First-principles data

Compound  System  Functional  Remark  Result
vacant oxygen site near the boundary between the Al2O3 overlayer and indium-terminated InP(001)  0.7 Å into the amorphous Al2O3 from interface 2, the lower cation-terminated (001) face of InP against Al2O3, at a site bonded to 2 Al + 1 In  HSE06 hybrid DFT  one site in one model  net spin moment (charge state 0) 0.00 μB; shortest distance across the vacancy, Al-In (charge state 0) 2.71 Å
O vacancy near the interface of amorphous Al2O3 on one-layer MoS2  3.7 Å into the amorphous Al2O3 from interface 1, at a site bonded to 3 Al  HSE06+D3(BJ)  one site in one model  net spin moment (charge state 0) 0.00 μB; shortest distance across the vacancy, Al-Al (charge state 0) 2.68 Å
S-decorated O vacancy near the interface of amorphous SiO2 on amorphous InGaZnO4  3.3 Å into the amorphous InGaZnO4 from interface 1  HSE06 hybrid DFT  one site in one model  net spin moment (charge state 0) 0.00 μB; length of the S atom's shortest bond, to Ga (charge state 0) 2.230 Å; intrinsic atomic orbital (IAO) charge of the S atom (charge state 0) -0.60 e
near-interface H-decorated B_C defect in the polar-face SiO2/4H-SiC stack  6.4 Å into the 4H-SiC from interface 1, the Si face, (0001), of 4H-SiC against SiO2  HSE06 hybrid DFT  one site in one model  net spin moment (charge state -1) 1 μB; largest Hirshfeld spin of one atom, on Si (charge state -1) 0.08 μB
F-decorated O vacancy near the interface of amorphous HfO2 on amorphous SiO2  5.5 Å into the amorphous SiO2 from interface 1  HSE06 hybrid DFT  one site in one model  net spin moment (charge state 0) 1 μB; length of the F atom's shortest bond, to Si (charge state 0) 1.596 Å; intrinsic atomic orbital (IAO) charge of the F atom (charge state 0) -0.52 e; largest Hirshfeld spin of one atom, on Si (charge state 0) 0.50 μB
interstitial O near the SiO2/Si0.75Ge0.25(001) interface, with the Si0.75Ge0.25 strained to Si  1.7 Å into the Si0.75Ge0.25 from interface 1, bonded to 3 Si at charge +2, bonded to 2 Si at charge 0  HSE06 hybrid DFT  one site in one model; its rebonding leaves an atom further out short of a bond  net spin moment (charge state +1) 1 μB; length of the O atom's shortest bond, to Si (charge state +1) 1.755 Å; intrinsic atomic orbital (IAO) charge of the O atom (charge state +1) -0.82 e; largest Hirshfeld spin of one atom, on Ge (charge state +1) 0.40 μB
N vacancy with 2 F atoms added near the interface between HfO2 and GaN(0001)  1.5 Å into the GaN from interface 1, the Ga face, (0001), of GaN against HfO2  HSE06 hybrid DFT  one site in one model  net spin moment (charge state +1) 0.00 μB
single NO molecule on a suspended h-BN monolayer with a two-ring decavacancy whose 8 edge atoms are each saturated by a single H  the relaxed defect's two sides differ, and one is called the upper, at the transition state for passing through  RPBE-D3(0) on r²SCAN+rVV10 geometries  -  net spin moment 1 μB